Simulation summary

Crystal	Case	Method	d(Si–Ge) at the TS (bond formed) [Å]	d(H–Ge) at the TS (bond formed) [Å]	TS bond length of the Si–H bond that is cleaved [Å]	Lower bound on the magnitude of the imaginary frequency at the transition state [cm^-1]
clean Si(001) 2×1	reaction SiHCl3(g) → SiCl3* + H* (dissociative adsorption) at neighbouring atoms of two dimers in one row (bare Ge and bare Ge), lateral cell area of 2.36 nm²	r²SCAN+rVV10	2.66	1.92	1.63	59